First-principles data

Within r2SCAN+rVV10, a substrate-free HfO2 film with a thickness of 5 cation layers, cut parallel to the (111) plane of the polar Pca21 crystal (polar direction c, 45 Å² surface cell with 2 H⁺ attached to the negative face and 2 OH⁻ to the positive face) (remark: not checked against measurements; sensitive to the arrangement of H; the k-mesh can miss a band edge) is found to have an ionization potential E_vac − E_VBM at the positively polarized surface of 5.67 eV, an ionization potential of the negatively polarized surface of 5.60 eV, a χ (P⁺ surface) of 1.13 eV, a χ (P⁻ surface) of 1.07 eV and a computed band-gap energy (counting any surface states) of 4.5 eV.

an unsupported (-101) nanosheet comprising 8 cationic layers of m-Hf0.5Zr0.5O2 (P21/c) (Hf and Zr on alternate atomic planes, top and bottom surfaces each with 3 × (2 F in place of one O) per 35 Å² cell) was studied in r2SCAN+rVV10 (remark: not checked against measurements; the k-mesh can miss a band edge), where its ionization energy averaged over both surfaces equals 8.50 eV, its average electron affinity (EA) of the top and bottom surfaces equals 4.06 eV and its computed band-gap energy (counting any surface states) equals 4.4 eV.

an unsupported (010) nanosheet comprising 6 cationic layers of m-ZrO2 (P21/c) (under +1.5% biaxial strain, clean surfaces) was studied in one-shot HSE06 on r2SCAN+rVV10 orbitals and geometries (remark: not checked against measurements; the k-mesh can miss a band edge), where its ionization energy averaged over both surfaces equals 8.79 eV, its average electron affinity (EA) of the top and bottom surfaces equals 3.63 eV and its computed band-gap energy (counting any surface states) equals 5.2 eV.